First-principles data

- amorphous InGaZnO4 generated with a cooling rate of 270 K/ps, In atom (neighbours O at 2.08, 2.12, 2.21, 2.24, 2.28 and 2.31 Å; nearest metal In at 3.17 Å; 5.89 Å from the defect) at an O vacancy holding one H (charge 0; as H on metal; the missing O was bonded to 1 In, 1 Ga and 2 Zn; nearest metals Ga at 1.8 Å, Zn at 2.1 Å, In at 2.4 Å, Zn at 2.6 Å and Ga at 2.6 Å): HSE06 on r2SCAN geometries (remark: not checked against measurements; a learned potential made the glass; this method's Ga and In couplings were 30 to 70% too small in two measured radicals; the isotropic part lacks core polarization; this form is never the stable one in HSE06) Fermi contact term for ¹¹⁵In 45.4 MHz, ¹¹⁵In A-tensor principal value (smallest by absolute value) 43.7 MHz, ¹¹⁵In A-tensor principal value (middle by absolute value) 44.0 MHz, ¹¹⁵In A-tensor principal value (largest by absolute value) 48.4 MHz